Computed values

compound & symmetry & system & method & remark & net unpaired spin on all barium atoms combined [electrons] & net unpaired spin on all hafnium atoms combined [electrons] & net unpaired spin on all lithium atoms combined [electrons] & net unpaired spin on all oxygen atoms combined [electrons] \\
\hline
monoclinic HfO2 & P21/c & Ba on Hf's site next to interstitial Li, charge 0, spin 1/2, about C1 symmetry & r2SCAN on HSE06 geometries & this charge is never the stable one & 0.01 & -0.02 & 0.00 & 1.01 \\